Simulation summary

- ZnTe (space group F-43m): GW (G₀W₀@LDA) calculated smallest direct gap 1.953 eV; vs expt.: band gap 2.3 eV (bulk)